We ran r2SCAN+D4 on ILuO (Pmmn, no. 59) and found that its static permittivity is 8.1.